First-principles data

| Formula | Symmetry | Functional | Result |
|---|---|---|---|
| tetragonal TiVAl<sub>6</sub> | #123 | r2SCAN meta-GGA | C11 229 GPa; C12 96.4 GPa; C13 49.2 GPa; C33 262 GPa; C44 112 GPa; C66 146 GPa |
| monoclinic Sr<sub>2</sub>NiP<sub>2</sub> | #12 | r2SCAN meta-GGA | C46 0.8 GPa |